Simulation summary

Formula; Space group; Case; Theory; Fractional contribution of the wave-like channel to κph at T = 300 K from the BTE using a machine-learning potential (MLP) [%]; Four-phonon scattering fraction for heat-carrying phonons at 300 K (BTE, MLIP) [%]; Phonon MFP at 50% of cumulative κL at 300 K from the Boltzmann transport equation with an MLIP [nm]; a-axis lattice thermal conductivity at 300 K (BTE, machine-learned potential) [W/(m K)]; κ_lat along the b axis at 300 K from the phonon Boltzmann equation with a machine-learned potential [W/(m K)]; Lattice contribution to the c-axis thermal conductivity at 300 K from Boltzmann transport theory with a machine learning potential (MLP) [W/(m K)]; expt.
Ga2CdSiP4; No. 82; temperature: 300; Boltzmann equation in PET-MAD, on a structure that the potential relaxed and DFT didn't; 0.39; 8.7; 422.6; 18.81; 18.81; 15.74; -
PtGeS; No. 29; temperature: 300, grain: 20; Boltzmann equation in PET-MAD, on a structure that the potential relaxed and DFT didn't; 0.00; 3.0; 137.2; 26.08; 20.84; 27.43; -
AlReGe; No. 107; temperature: 300; Boltzmann equation in PET-MAD, on a structure that the potential relaxed and DFT didn't; 0.26; 4.5; 56.5; 20.65; 20.65; 20.29; -
AlGaOs3Si3; No. 2; temperature: 300; Boltzmann equation in PET-MAD, on a structure that the potential relaxed and DFT didn't; 2.75; 3.7; 66.0; 8.54; 8.31; 8.61; -
magnesium gallate (MgGa2O4); No. 227; temperature: 300; Boltzmann equation in PET-MAD, on a structure that the potential relaxed and DFT didn't; 4.48; 2.9; 102.2; 20.77; 20.77; 20.77; thermal conductivity = 16.26 W/(m K) (spinel, single crystal, 298 K)
VCsTeO6; No. 62; temperature: 300; Boltzmann equation in PET-MAD, on a structure that the potential relaxed and DFT didn't; 15.61; 7.8; 9.0; 3.13; 4.15; 3.27; -
AlCuSi2As4; No. 82; temperature: 300; Boltzmann equation in PET-MAD, on a structure that the potential relaxed and DFT didn't; 0.55; 11.9; 292.0; 24.10; 24.10; 21.52; -
Au4HgMgO8; No. 13; temperature: 300; Boltzmann equation in PET-MAD, on a structure that the potential relaxed and DFT didn't; 19.46; 13.3; 7.9; 2.18; 2.06; 2.12; -
AgCu2TaTe4; P-42m; temperature: 300; Boltzmann equation in PET-MAD, on a structure that the potential relaxed and DFT didn't; 1.56; 16.8; 103.2; 3.49; 3.49; 2.53; -
Y2Pb2O7; No. 227; temperature: 300, grain: 50; Boltzmann equation in PET-MAD, on a structure that the potential relaxed and DFT didn't; 11.51; 4.9; 46.4; 4.50; 4.50; 4.50; -
Sc4C3; No. 220; temperature: 300; Boltzmann equation in PET-MAD, on a structure that the potential relaxed and DFT didn't; 7.36; 8.3; 22.3; 11.31; 11.31; 11.31; -
Al2LiAsS2; No. 82; temperature: 300; Boltzmann equation in PET-MAD, on a structure that the potential relaxed and DFT didn't; 1.18; 7.4; 314.0; 17.13; 17.13; 17.40; -